Calculated properties

MoAl3 (Pm-3m) | r2SCAN (remark: without LO-TO splitting) | highest-frequency Γ mode without LO–TO splitting: 355 1/cm
cubic AuIn<sub>2</sub> (Fm-3m), +1% isotropic strain within the (111) plane | r2SCAN (remark: without LO-TO splitting) | highest-frequency Γ mode without LO–TO splitting: 119 1/cm